DFT results

According to r2SCAN, NaNi2Te3 in R-3m has a volume of 25.4 Å³ per atom.
At the r2SCAN+rVV10 level, Rb2NaAu3Bi2 in P2/m shows an energy above competing phases of 21 meV/atom.
At the PBE level, Ca6Cu2Sn7 in C2/m shows a formation energy of -0.55 eV per atom.
When Ag2ZnGeS4 (tetragonal, I-42m) is measured, the band gap is 2.5 eV. At the HSE06 level, kesterite Ag2ZnGeS4 shows a computed least direct gap of 2.16 eV.
According to r2SCAN, Re5OsC2 in P-6m2 has a volume of 12.2 Å³ per atom.
At the HSE06 level, TlBiGe3Te5 in R3m shows a computed least direct gap of 0.83 eV.
At the r2SCAN+U level, NiMnAl2O6 in R3 shows a density of 4.88 g/cm³ and an energy above competing phases of 32 meV/atom.
At the r2SCAN level, CsAs3F10 in Cm shows a computed band gap of 4.92 eV.